Simulation summary

Sc2AlInSi4O14 (C2) by PBE (remark: doubtful: it includes the strain energy of another functional's geometry) → mixing enthalpy with respect to C2 ScInSi₂O₇ and C2 ScAlSi₂O₇ 14.21 meV/atom